Simulation summary

| Formula | Space group | Method | Result |
|---|---|---|---|
| C10H13NO4 | P-1 | r²SCAN+rVV10 | V/N 8 Å^3/atom |
| Hf$_{2}$MnCo$_{3}$ | R$\bar{3}$m | r²SCAN | modulus of rigidity 78.4 GPa; modulus of elasticity 202 GPa; Poisson's ratio 0.29; mass density 11.6 g cm⁻³; bulk modulus 162 GPa; universal anisotropy 0.49 |
| K$_{2}$CuInCl$_{6}$ | Fm$\bar{3}$m | HSE | calculated E$_{g}$ 1.3 eV |
| Ag$_{6}$Au$_{5}$Sb | Immm | r²SCAN | plasma energy ħω_p 5.91 eV; r.m.s. Fermi speed 9.47 ×10⁵ m/s; electrical resistivity times electron MFP 14.0 ×10⁻¹⁶ Ω m²; ω$_{p}$,min 5.05 eV; highest plasma frequency ω$_{p}$ in any direction 6.74 eV; best-axis ρλ 11.2 ×10⁻¹⁶ Ω m² |
| Hf2AuZn | P4/mmm | r²SCAN | interband imaginary permittivity ε″ at 0.5 eV 56; interband imaginary permittivity ε″ at 0.75 eV 43; interband imaginary permittivity ε″ at 1 eV 28; interband imaginary permittivity ε″ at 1.25 eV 19; interband imaginary permittivity ε″ at 1.5 eV 14; interband imaginary permittivity ε″ at 2 eV 11 |
| MgNi$_{2}$Cl$_{6}$ | C2/m | r²SCAN+U+rVV10 | energy above the hull (EAH) 6 meV atom⁻¹; mass density 3.17 g cm⁻³ |
| V2CuAl | P4/mmm | r²SCAN | average Bader volume of V 12.3 Å^3; average Bader volume of Cu 17.5 Å^3; average Bader volume of Al 11.7 Å^3 |
| vanadium sesquisulfide | C2/c | r²SCAN | V local moment 1.78 μ_B |
| Ni$_{2}$MnTi$_{3}$(PO$_{4}$)$_{6}$ | R3 | r²SCAN+U | average Bader volume of Ni 10.3 Å^3; average Bader volume of Mn 9.5 Å^3; average Bader volume of Ti 6.8 Å^3; average Bader volume of P 2.8 Å^3; average Bader volume of O 15.1 Å^3 |
| La$_{8}$Sb$_{5}$Te | I$\bar{4}$ | r²SCAN+rVV10 | net magnetization 0.033 T; spin polarization of the density of states at the Fermi level -8 % |
| Sc$_{2}$MgPt | P4/mmm | r²SCAN | minimum Sc–Pt interatomic distance 2.85 Å; minimum Sc–Mg interatomic distance 3.11 Å |
| Y$_{2}$Sn$_{3}$ | P4/m | r²SCAN | ρλ product along the least favorable axis 35.9 ×10⁻¹⁶ Ω m² |
| GdScH$_{2}$Br$_{4}$ | P$\bar{6}$m2 | r²SCAN+rVV10 | spacing between the uppermost valence band and the next one of like spin 0.51 eV |
| CrTaS$_{4}$ | P2/m | HSE | calculated E$_{g}$ 0.2 eV |
| CuAl$_{2}$Se$_{3}$I | Cm | r²SCAN+rVV10 | m$_{e}$* along b 0.18 mₑ; electron mass 4° off the ab-plane normal 0.27 mₑ; m$_{e}$* at 4° from a 0.35 mₑ |
| Ba$_{2}$La$_{2}$Se$_{5}$ | Cmce | r²SCAN+rVV10 | second-order elastic constant C$_{44}$ 33.9 GPa; second-order elastic constant C$_{55}$ 26.4 GPa; second-order elastic constant C$_{66}$ 13.9 GPa |
| Pb$_{3}$P$_{4}$O$_{13}$ | P$\bar{1}$ | r²SCAN + spin-orbit coupling | spin-orbit-induced spin splitting in the valence band 0.00 meV; valence-band spin-splitting coefficient α 0.00 eV Å; conduction-band spin splitting 0.00 meV; CB spin-splitting coefficient α 0.00 eV Å |
| Y2PdGa2 | P4/mbm | r²SCAN | occupation n_4p per Ga atom 2.3; occupied Ga 4p band centre relative to E$_{F}$ -1.98 eV |
| K$_{5}$PdAuO$_{2}$ | P4/mmm | r²SCAN+rVV10 | ab-plane hole mass 12 mₑ; hole eff. mass (c direction) 7.2 mₑ |
| Cs$_{3}$GdF$_{6}$ | I4/m | r²SCAN | occupation n_2p per F atom 5.7; mean energy of the filled fluorine 2p states measured from the valence band edge -1.43 eV |
| Y6Ru5Ag | Immm | r²SCAN | L* 74; color coordinate a* 4; CIE b* 7; C*$_{ab}$ 8 |
| YPt$_{3}$Ga$_{3}$ | R$\bar{3}$ | r²SCAN | average Bader volume of Y 14.0 Å^3; average Bader volume of Pt 22.5 Å^3; average Bader volume of Ga 14.0 Å^3 |
| Na$_{2}$CaPbCl$_{6}$ | R3 | r²SCAN+rVV10 | energy offset between the first and second valence bands 0.68 eV |
| La$_{4}$AgSe$_{2}$S | P2/m | r²SCAN+rVV10 | ρλ product along the least favorable axis 28.8 ×10⁻¹⁶ Ω m² |
| Hf$_{3}$Cu$_{4}$Zn$_{2}$ | C2/m | r²SCAN | reflectance at 450 nm 52 %; reflectance at 550 nm 62 %; reflectance at 633 nm 60 %; reflectance at 650 nm 59 % |
| YMn6Ge6 | P6/mmm | r²SCAN | EFG V$_{zz}$ (Y) -1.04 ×10²¹ V/m²; (V$_{xx}$ − V$_{yy}$)/V$_{zz}$ at the Y site 0.00; EFG V$_{zz}$ (Mn) -4.20 ×10²¹ V/m²; (V$_{xx}$ − V$_{yy}$)/V$_{zz}$ at the Mn site 0.71; magnitude of e²qQ/h at the Mn site 33.5 MHz; highest Mn NQR frequency 9.30 MHz |
| BiSc$_{3}$N$_{2}$ | P6$_{3}$/mmc | r²SCAN | ratio of absorption cross-section to particle volume for a small sphere suspended in water at wavelengths of 400 to 700 nm 27 μm²/μm³; ratio of absorption cross-section to particle volume for a small sphere suspended in water at wavelengths of 700 to 1350 nm 5.8 μm²/μm³ |
| Rb5US5 | C2/m | r²SCAN+rVV10 | net spin moment 0.0 μB/atom |
| MnGaF$_{5}$ | C2/c | r²SCAN+U shifted to the HSE06 gap | direct absorption edge (α = 1 μm⁻¹) 5.94 eV; calculated blueshift of the absorption onset from the bandgap 1.02 eV; direct absorption edge (α = 10 μm⁻¹) 7.96 eV; absorption coefficient at 589 nm from direct transitions 0.00 per μm; ideal solar cell efficiency for a 0.5 μm thick absorber with direct absorption only 0.0 % |
| FrAsS$_{3}$ | Immm | r²SCAN+rVV10 shifted to the HSE06 gap | static refractive index n(0) 2.11; ε$_{inf}$ 4.44; real refractive index (589 nm) 2.23; long-wavelength refractive-index anisotropy 0.198; birefringence at 589 nm 0.232; direct absorption edge (α = 1 μm⁻¹) 2.76 eV |
| Y$_{5}$Co$_{2}$ | C2/c | r²SCAN | minimum Y–Co interatomic distance 2.66 Å |
| FeZrTaO$_{6}$ | P4$_{2}$nm | r²SCAN+U | occupation n_3d per Fe atom 5.6; mean energy of the filled iron 3d states measured from the valence band edge -5.85 eV; occupation n_4d per Zr atom 1.7; mean energy of the filled zirconium 4d states measured from the valence band edge -3.47 eV; occupation n_5d per Ta atom 2.3; mean energy of the filled tantalum 5d states measured from the valence band edge -3.91 eV |